| crystal | case | theory | remark | passivation energy relative to molecular O2 and H2, E_F at Si mid-gap, negative when exothermic [eV] | passivation energy with H2O, releasing 1/2 H2 (negative if exothermic, Fermi level at Si midgap) [eV] |
|---|---|---|---|---|---|
| OH-decorated Si dangling bond with three Si back-bonds near the HfSiO4/Si(001) interface | 0.6 Å inside the Si from interface 2, where its bottom (001) surface meets HfSiO4 | HISS | one site in one model; the site was built around H, so may be tight; a lower structure may be missing; its depth differs with its charge; not checked against measurements | -4.56 | -1.80 |